* adsorbate-free Pd(111), surface Pd atom (bonded to 9 Pd, and to N of the adsorbate; 0.1 Å above the adsorbate-free surface's top heavy atom; one of 2 alike) beside the adsorbed product of the step N2H4 → NHNH2* + H* (N2H4 dissociates at a bond to H), surface coverage 0.95 nm⁻²: PBEsol ΔSCF on r²SCAN+rVV10 geometries (remark: the product may have lower forms) Pd 3d5/2 core-level binding energy relative to EF (calibrated against one experimental peak) 335.51 eV, Pd 3d5/2 CLS relative to the substrate component 0.42 eV